DFT results

We ran transition-state theory on rev-vdW-DF2//r2SCAN+rVV10 on the reaction Ru(tmm)(CO)3 → Ru(tmm)(CO)2* + CO (Ru(tmm)(CO)3 = tricarbonyl(trimethylenemethane)ruthenium) at a full inhibitor layer of trimethoxy(phenyl)silane (bound by SiPh(OMe)3 + H* → SiC8H11O2* + CH4O; 2.1 per nm²) on a-SiO2 (4.1 OH/nm²) (cell footprint 1.45 nm², gas pressure set to 10 Pa) (remark: not checked against measurements; one patch of a glass that a learned potential made; the slab has a lower form; with estimated vibrations) and found that its log10 of the site-normalised net rate (s⁻¹) at 150 °C, parallel reactions not considered is -27.0, its log10 of the site-normalised net rate (s⁻¹) at 250 °C, parallel reactions not considered is -22.2 and its log10 of the site-normalised net rate (s⁻¹) at 350 °C, parallel reactions not considered is -18.9.
When the reaction Mo-[C3H7Si]* + MoO2Cl2 → Mo-MoOCl2(O[C3H7Si])* at a full inhibitor layer of trichloro(propyl)silane (bound by Si(nPr)Cl3 → SiC3H7* + 3 Cl*; 2.0 per nm²) on Mo(110) (clean surface) (cell footprint 1.54 nm², gas pressure set to 10 Pa) is calculated with transition-state theory on r2SCAN+rVV10 (remark: not checked against measurements; from a constrained structure, not a true saddle; the product can fall back, so it assumes a further step that takes 1 s; the top may be a constrained point on the way into the layer; with estimated vibrations), the log10 of the site-normalised net rate (s⁻¹) at 250 °C, parallel reactions not considered is 0.5, the log10 of the site-normalised net rate (s⁻¹) at 400 °C, parallel reactions not considered is -2.8 and the log10 of the site-normalised net rate (s⁻¹) at 550 °C, parallel reactions not considered is -4.9.
We ran transition-state theory on optB88-vdW//r2SCAN+rVV10 on the reaction C6H6N* + H* → aniline at a full inhibitor layer of aniline (bound by aniline + OH* → C6H6N* + H2O; 2.3 per nm²) on hydroxylated monoclinic ZrO2(-111), with 4.5 bridging OH per nm² (1.33 nm² cell) (remark: r2SCAN+rVV10 missed its lab check on layers' densities and losses) and found that its log10 of the site-normalised net rate (s⁻¹) at 150 °C, parallel reactions not considered is -1.7, its log10 of the site-normalised net rate (s⁻¹) at 250 °C, parallel reactions not considered is 2.1, its log10 of the site-normalised net rate (s⁻¹) at 350 °C, parallel reactions not considered is 4.6 and its log10 of the site-normalised net rate (s⁻¹) at 450 °C, parallel reactions not considered is 6.4.
We ran transition-state theory on ωB97M-V//r2SCAN+rVV10 on the reaction O-H* + Hf(NO3)4 → O-Hf(NO3)3* + HNO3 on amorphous Al2O3 with 7.2 OH per nm² (1.11 nm² cell, gas at 10 Pa) (remark: r2SCAN+rVV10 missed its lab check on sticking probabilities; includes a surface proton's move; one patch of a glass that a learned potential made; other bonds change too; the slab has a lower form) and found that its log10 of the site-normalised net rate (s⁻¹) at 150 °C, parallel reactions not considered is -0.9, its log10 of the site-normalised net rate (s⁻¹) at 250 °C, parallel reactions not considered is 2.3, its log10 of the site-normalised net rate (s⁻¹) at 350 °C, parallel reactions not considered is 3.8 and its log10 of the site-normalised net rate (s⁻¹) at 450 °C, parallel reactions not considered is 3.9.
When the reaction Hf(MeCp)2Me(OMe) → C14H19HfO* + H* (by C-H scission; Hf(MeCp)2Me(OMe) = methoxo(methyl)bis(methylcyclopentadienyl)hafnium) at a full inhibitor layer of acetic acid (bound by AcOH → C2H3O2* + ½ H2; 7.4 per nm²) on W(110) (clean surface) (cell footprint 1.48 nm², gas pressure set to 10 Pa) is calculated with transition-state theory on r2SCAN+rVV10 (remark: not checked against measurements; from a constrained structure, not a true saddle; the final products' energy is unknown; the inhibitors move aside, over an unknown barrier; with estimated vibrations), the log10 of the site-normalised net rate (s⁻¹) at 150 °C, parallel reactions not considered is -51.3, the log10 of the site-normalised net rate (s⁻¹) at 250 °C, parallel reactions not considered is -42.4 and the log10 of the site-normalised net rate (s⁻¹) at 350 °C, parallel reactions not considered is -36.2.
When the reaction HfCp(NMe2)3 → C11H22HfN3* + H* (by C-H scission; HfCp(NMe2)3 = (cyclopentadienyl)tris(dimethylamido)hafnium) at a full inhibitor layer of trimethoxy(propyl)silane (bound by Si(nPr)(OMe)3 → SiC6H15O3* + ½ H2; 1.9 per nm²), less one molecule per cell, on Ru(0001) (clean surface) (cell footprint 1.57 nm², gas pressure set to 10 Pa) is calculated with transition-state theory on rev-vdW-DF2//r2SCAN+rVV10 (remark: not checked against measurements; assumes that the H is carried off; with estimated vibrations), the log10 of the site-normalised net rate (s⁻¹) at 150 °C, parallel reactions not considered is 4.1, the log10 of the site-normalised net rate (s⁻¹) at 250 °C, parallel reactions not considered is 3.9 and the log10 of the site-normalised net rate (s⁻¹) at 350 °C, parallel reactions not considered is 2.5.
We ran transition-state theory on r2SCAN+rVV10 on the reaction BuSH → SBu* + H* (by S-H scission; BuSH = butanethiol) on a-HfO2 (6.7 OH/nm²) (cell footprint 1.19 nm², gas pressure set to 10 Pa) (remark: this method missed its lab check on sticking probabilities; one patch of a glass that a learned potential made; the product can fall back, so it assumes a further step that takes 1 s; the product is barely a minimum; with estimated vibrations) and found that its log10 of the site-normalised net rate (s⁻¹) at 150 °C, parallel reactions not considered is -3.9, its log10 of the site-normalised net rate (s⁻¹) at 250 °C, parallel reactions not considered is -5.9, its log10 of the site-normalised net rate (s⁻¹) at 350 °C, parallel reactions not considered is -7.2 and its log10 of the site-normalised net rate (s⁻¹) at 450 °C, parallel reactions not considered is -8.1.
We ran transition-state theory on ωB97M-V//r2SCAN+rVV10 on the reaction Si-H* + GeH4 → Si-GeH3* + H2 on Si(100)-(2×1), with one H on each dimer atom (1.18 nm² cell, gas at 10 Pa) (remark: r2SCAN+rVV10 missed its lab check on sticking probabilities; a lower path may exist; an upper limit; with estimated vibrations) and found that its log10 of the site-normalised net rate (s⁻¹) at 150 °C, parallel reactions not considered is -28.0, its log10 of the site-normalised net rate (s⁻¹) at 250 °C, parallel reactions not considered is -22.2, its log10 of the site-normalised net rate (s⁻¹) at 350 °C, parallel reactions not considered is -18.2 and its log10 of the site-normalised net rate (s⁻¹) at 450 °C, parallel reactions not considered is -15.4.
When the reaction Ru(tmm)(CO)3 → Ru(tmm)(CO)2* + CO* (Ru(tmm)(CO)3 = tricarbonyl(trimethylenemethane)ruthenium) at a full inhibitor layer of acetylacetone (enol) (bound by Hacac → C5H7O2* + ½ H2; 2.7 per nm²), less one molecule per cell, on Cu(111) (clean surface) (cell footprint 1.48 nm², gas pressure set to 10 Pa) is calculated with transition-state theory on r2SCAN+rVV10 (remark: not checked against measurements; an unconfirmed saddle; the inhibitors move aside, over an unknown barrier; the product can fall back, so it assumes a further step that takes 1 s; with estimated vibrations), the log10 of the site-normalised net rate (s⁻¹) at 150 °C, parallel reactions not considered is 3.7, the log10 of the site-normalised net rate (s⁻¹) at 250 °C, parallel reactions not considered is 0.8 and the log10 of the site-normalised net rate (s⁻¹) at 350 °C, parallel reactions not considered is -1.4.
We ran transition-state theory on HSE06-D3(BJ)//r2SCAN+rVV10 on the reaction [C2H3O2]* + Ru(EtCp)2 → EtCp* + [C2H3O2]Ru(EtCp) (Ru(EtCp)2 = bis(ethylcyclopentadienyl)ruthenium) at a full inhibitor layer of acetic acid (bound by AcOH + NH2* → C2H3O2* + NH3; 4.3 per nm²) on amorphous Si3N4 surface with 4.3 NH2 nm⁻² and 4.3 NH nm⁻² (cell footprint 1.16 nm², gas pressure set to 10 Pa) (remark: not checked against measurements; from a constrained structure, not a true saddle; its edge-sharing tetrahedra may be unusually reactive; one patch of a glass that a learned potential made; the final products' energy is unknown; the slab has a lower form; with estimated vibrations) and found that its log10 of the site-normalised net rate (s⁻¹) at 150 °C, parallel reactions not considered is -65.3, its log10 of the site-normalised net rate (s⁻¹) at 250 °C, parallel reactions not considered is -53.1 and its log10 of the site-normalised net rate (s⁻¹) at 350 °C, parallel reactions not considered is -44.8.
We ran transition-state theory on optB88-vdW//r2SCAN+rVV10 on the reaction HfCp2Cl2 → Hf(C5H5)Cl2* + C5H5* (HfCp2Cl2 = dichlorobis(cyclopentadienyl)hafnium) on pristine (100) surface of TiN (cell footprint 1.16 nm², gas pressure set to 10 Pa) (remark: r2SCAN+rVV10 missed its lab check on sticking probabilities; the path was followed in a higher electronic state) and found that its log10 of the site-normalised net rate (s⁻¹) at 150 °C, parallel reactions not considered is 0.2, its log10 of the site-normalised net rate (s⁻¹) at 250 °C, parallel reactions not considered is 0.6, its log10 of the site-normalised net rate (s⁻¹) at 350 °C, parallel reactions not considered is 0.3 and its log10 of the site-normalised net rate (s⁻¹) at 450 °C, parallel reactions not considered is 0.2.
When the reaction [C4H9S]* + MoO2Cl2 → Cl* + [C4H9S]MoO2Cl at a full inhibitor layer of butanethiol (bound by BuSH → C4H9S* + H*; 5.1 per nm²) on bare C54-TiSi2(001) (1.57 nm² cell, gas at 10 Pa) is calculated with transition-state theory on rev-vdW-DF2//r2SCAN+rVV10 (remark: not checked against measurements; from a constrained structure, not a true saddle; the slab has a lower form; the true top may be higher; with estimated vibrations), the log10 of the site-normalised net rate (s⁻¹) at 250 °C, parallel reactions not considered is -8.3, the log10 of the site-normalised net rate (s⁻¹) at 400 °C, parallel reactions not considered is -7.0 and the log10 of the site-normalised net rate (s⁻¹) at 550 °C, parallel reactions not considered is -6.1.
When the reaction Ru(tmm)(CO)3 → Ru(tmm)(CO)2* + CO (Ru(tmm)(CO)3 = tricarbonyl(trimethylenemethane)ruthenium) at a full inhibitor layer of acetylacetone (enol) (bound by Hacac + OH* → C5H7O2* + H2O; 2.0 per nm²), less one molecule per cell, on a-TiO2 (4.1 OH/nm²) (cell footprint 1.46 nm², gas pressure set to 10 Pa) is calculated with transition-state theory on ωB97M-V//r2SCAN+rVV10 (remark: not checked against measurements; from a constrained structure, not a true saddle; one patch of a glass that a learned potential made; with estimated vibrations), the log10 of the site-normalised net rate (s⁻¹) at 150 °C, parallel reactions not considered is -14.8, the log10 of the site-normalised net rate (s⁻¹) at 250 °C, parallel reactions not considered is -12.1 and the log10 of the site-normalised net rate (s⁻¹) at 350 °C, parallel reactions not considered is -10.3.
We ran transition-state theory on rev-vdW-DF2//r2SCAN+rVV10 on the reaction Ru(EtCp)2 → C14H17Ru* + H* (by C-H scission, and then H2O leaves to the gas; Ru(EtCp)2 = bis(ethylcyclopentadienyl)ruthenium) at a full inhibitor layer of aniline (bound by aniline + OH* → C6H6N* + H2O; 4.2 per nm²), less one molecule per cell, on OH-covered Cu2O(100) (5.6 bridging OH per nm²), a model for native Cu oxide (cell footprint 1.43 nm², gas pressure set to 10 Pa) (remark: not checked against measurements; an unconfirmed saddle; with estimated vibrations) and found that its log10 of the site-normalised net rate (s⁻¹) at 150 °C, parallel reactions not considered is -15.3, its log10 of the site-normalised net rate (s⁻¹) at 250 °C, parallel reactions not considered is -11.8 and its log10 of the site-normalised net rate (s⁻¹) at 350 °C, parallel reactions not considered is -9.5.